{"formula": "Ba3Ga2N4", "sg": "Pnna", "xc": "r2SCAN meta-GGA", "remark": "without LO-TO splitting", "top zone-centre optical mode [1/cm]": 611}
{"formula": "AgO8W2Y", "sg": "C2/m, monoclinic", "case": "hole-type charge carriers", "xc": "HSE06 + spin-orbit coupling", "peak relaxation-time-normalized power factor at room temperature [×10¹⁰ W/(m K² s)]": 10, "peak relaxation-time-normalized power factor at 600 K [×10¹⁰ W/(m K² s)]": 12, "peak relaxation-time-normalized power factor at 900 K [×10¹⁰ W/(m K² s)]": 11}